First-principles data

With r2SCAN+rVV10, we obtain for Y4Si3 (I-43d) (face: (1 0 0)) a ⟨γ⟩_Wulff of 1.49 J m-2, an equilibrium crystal shape (ECS) flatness of 1, an elongation ratio of the Wulff shape of 1, a Wulff shape sphericity Ψ of 0.98, an energy of formation of a 5 nm nanocrystal of -0.570 eV per atom and an A({100})/A_total from the Wulff construction of 16 %.